[r2SCAN with HSE06 band edges] FeNb/a-ZrO2 stack (remark: a learned potential made the glass; doubtful): φBp = 3.924 eV
[HSE06 with spin–orbit coupling] AlP0.5625As0.4375/AlP0.3125As0.6875 interface, strained to GaAs (001): band offset CBM(AlAs0.6875P0.3125) − CBM(AlAs0.4375P0.5625) = 0.116 eV, band offset VBM(AlAs0.4375P0.5625) − VBM(AlAs0.6875P0.3125) = -0.089 eV, calculated bandgap of AlP0.5625As0.4375 = 1.902 eV, calculated bandgap of AlP0.3125As0.6875 = 1.930 eV
[r2SCAN with HSE06 band edges] crystalline Cr3Pt/a-Al2O3 stack, interfacial oxygen 7 nm⁻² (remark: a learned potential made the glass; doubtful): φBp = 2.703 eV
[r2SCAN+rVV10] Au(111)/CaF2(110) (remark: this method failed a lab check: a work of adhesion's change between two substrates): interfacial work of separation = 0.48 J/m², work of adhesion (capped at twice the metal surface energy) = 0.48 J/m², contact angle (CA) = 128 °
[r2SCAN+rVV10 with HSE06 band edges] monoclinic TiS3(001) covered by cubic V3Ge(100) (remark: this method failed a lab check: a barrier's change between two metals on one substrate): φBn = 0.06 eV, φBp = 1.02 eV
[r2SCAN+rVV10 with HSE06 band edges] β-In2S3(001) covered by CsCl-type PrCd(100) (remark: this method failed a lab check: a barrier's change between two metals on one substrate; 4f levels left out): φBn = -0.34 eV, φBp = 2.27 eV
[r2SCAN] largely disordered AlY/a-ZrO2 stack (remark: a learned potential made the glass; this method failed its lab check): metal gate effective work function = 3.388 eV
[r2SCAN with HSE06 band edges] HfMo/a-SiO2 stack (remark: a learned potential made the glass; doubtful): φBp = 5.463 eV
[r2SCAN+rVV10] trigonal Ag2BaS2(0001) on top of cubic SrTiO3(110): interfacial work of separation = 0.62 J/m², smallest cross-interface atomic separation = 2.27 angstrom, potential step due to the interface dipole = 0.18 eV
[r2SCAN+rVV10] tetragonal CuGaTe2(110) on top of cubic InAs(110): interfacial work of separation = 1.16 J/m², min. cross-interface atomic distance = 2.35 angstrom, interface dipole barrier = 0.09 eV
[r2SCAN with HSE06 band edges] crystalline V3AlN4 on amorphous Al2O3 (remark: a learned potential made the glass; doubtful): φBp = 4.928 eV
[r2SCAN] LaH2 on ZnO(10-10): interfacial energy per unit area (γ_int) = -2.49 J/m²
[dielectric-dependent PBE0] amorphous Be0.6Nd0.4O1.2 on InP (remark: a learned potential made the glass; this method failed its lab check; 4f levels left out): calculated insulator bandgap Eg = 6.015 eV
[HSE06 with spin–orbit coupling] Ge0.5Si0.5/Si interface, strained to Ge0.5Si0.5 (110): band offset CBM(Si) − CBM(Si0.5Ge0.5) = -0.300 eV, band offset VBM(Si0.5Ge0.5) − VBM(Si) = 0.283 eV, calculated bandgap of Ge0.5Si0.5 = 0.991 eV, calculated bandgap of Si = 0.975 eV [lab value: the interface of Si with Si0.5Ge0.5: conduction band offset = 185 meV (Si0.5Ge0.5's edge is the higher, film, 298 K, strain-symmetrized superlattice, I-V transport), valence band offset = 240 meV (Si0.5Ge0.5's edge is the higher, film, strained, on Si0.75Ge0.25 buffer, error 60 meV, in situ x-ray photoemission)]
[r2SCAN+rVV10 with HSE06 band edges] orthorhombic LaFeO3(100) on top of fluorite ThO2(110): band offset VBM(LaFeO3) − VBM(ThO2) = 0.86 eV, band offset CBM(LaFeO3) − CBM(ThO2) = -1.51 eV
[r2SCAN] crystalline Mo3TaN4/a-ZrO2 stack, interfacial oxygen 7 nm⁻² (remark: a learned potential made the glass; this method failed its lab check): metal gate effective work function = 5.133 eV